Computed values

r2SCAN+rVV10 run on bare GaSb(110), etch step Cl2(g) → Cl (on 1 Ga) + Cl (on 1 Sb) (Cl2 breaking its Cl-Cl bond), 1.58 nm² cell (remark: charges from the smooth valence density) finished: total Bader charge of the gas-derived atoms in the adsorbed product state = -1.15 e
r2SCAN+rVV10 run on bare amorphous Al2O3, etch step CF3I(g) → CF3 (on 1 O) + I (on 1 Al), with the surface's O-Al and O-Al formed, and O-Al parted (CF3I breaking its C-I bond), 1.11 nm² cell (remark: one patch of a glass that a learned potential made; charges from the smooth valence density) finished: net Bader charge on the atoms originating from the gas at the transition state = 0.01 e, total Bader charge of the gas-derived atoms in the adsorbed product state = -0.21 e
r2SCAN+rVV10 run on unpassivated In0.5Ga0.5As(110) surface, etch step *GaBr + HBr(g) → *GaBr-Br + H (on 1 As), where Br is shared with Ga (HBr splitting its H-Br bond; once the site has reacted with 1 HBr), 1.46 nm² cell (remark: the alloy is an ordered stand-in; charges from the smooth valence density) finished: total Bader charge of the gas-derived atoms in the adsorbed product state = -0.75 e
r2SCAN+rVV10 run on β-Si3N4(0001) with a mixed termination of 6.0 NH and 6.0 F per nm², etch step (*N)2SiF2 + H2O(g) → (*N)SiF2(OH) + *NH (H2O breaking the Si-N back bond; once the site has reacted with 1 HF; the site also has a dative bond to *NH2), 1.50 nm² cell (remark: other bonds change too; charges from the smooth valence density) finished: total Bader charge of the gas-derived atoms in the adsorbed product state = -0.36 e